- SrCaMg4Al4N8 (P1): MS2 median of the optical transition energies 7.195 eV
- KAlS2 (C2/c): HSE06+BSE median of the optical transition energies 6.862 eV
- NaCuCd4In2S8 (Amm2): HSE06 median of the optical transition energies 6.588 eV
- orthorhombic Mg4N2HF (Imma): PBEsol median of the optical transition energies 6.203 eV
- orthorhombic Ag2SiS3 (Cmc21): HSE06 median of the optical transition energies 7.110 eV
- Ga5BAs6 (Pm): HSE06 median of the optical transition energies 4.965 eV
- Pb2MgCdSn2Se6 (C2): HSE06 median of the optical transition energies 3.358 eV, excess enthalpy over a mechanical mixture of Imm2 PbCdSnSe3 and Imm2 PbMgSnSe3 -0.673 meV/atom
- monoclinic Cd2Nb2O7 (C2/m): HSE06+BSE median of the optical transition energies 7.429 eV
- orthorhombic Al3GaGe2O10 (Pnn2): HSE06 median of the optical transition energies 13.52 eV
- monoclinic Au2GeO3 (Cc): PBEsol median of the optical transition energies 4.672 eV
- LiAlSnSe4 (Imma): HSE06 median of the optical transition energies 5.788 eV
- BaSr3Ge2As4 (P21): PBEsol median of the optical transition energies 2.740 eV, excess enthalpy over a mechanical mixture of P21/c Ba2GeAs2 and P21/c Sr2GeAs2 6.036 meV/atom
- tetragonal La2Bi2O4IBr3 (I4mm): evGW0@r²SCAN median of the optical transition energies 7.929 eV
- monoclinic Li4SiGeS6 (Cm): HSE06 median of the optical transition energies 7.700 eV
- orthorhombic Ca2MgS3 (Immm): HSE06 median of the optical transition energies 7.752 eV
- trigonal Ga5AlN5As (P3): revTPSS median of the optical transition energies 5.873 eV
- monoclinic NaAgAlBS4 (C2): HSE06 median of the optical transition energies 7.475 eV
- In4Hf3O12 (P1): PBEsol median of the optical transition energies 8.065 eV
- monoclinic PdSiSe3 (C2/m): r²SCAN+rVV10 median of the optical transition energies 4.152 eV
- triclinic Bi5Sb3O14 (P-1): HSE06 median of the optical transition energies 7.267 eV
- Cd4S3Te (Cm): r2SCAN median of the optical transition energies 5.418 eV
- Li2HfTiRh2Pb2 (P-4m2): EV93 median of the optical transition energies 2.648 eV
- LuSc3In2F14 (Imm2): HSE06 median of the optical transition energies 10.24 eV
- Sr2TeSe5 (Cmm2): HSE06+BSE median of the optical transition energies 4.367 eV
- rhombohedral Ca2MgV2O8 (R-3m): MN12-SX median of the optical transition energies 9.287 eV
- monoclinic CsHg2TlTe2Se2 (C2): r2SCAN median of the optical transition energies 3.949 eV, excess enthalpy over a mechanical mixture of I222 CsHg2TlTe4 and I222 CsHg2TlSe4 7.650 meV/atom
- trigonal Be8Se7O (P3m1): HSE06 median of the optical transition energies 7.647 eV
- In6TeO12 (R-3), S substituting for O (2-fold site), 8.33% S: PBEsol median of the optical transition energies 6.748 eV
- orthorhombic In5Sb2PS3 (Pmm2): TM median of the optical transition energies 3.792 eV
- cubic RbMgBO3 (P213): SCAN median of the optical transition energies 13.34 eV
- orthorhombic Mg2CdS2Se (Cmc21): SCAN median of the optical transition energies 6.771 eV
- orthorhombic KNaAg2I4 (I222): PBEsol median of the optical transition energies 5.731 eV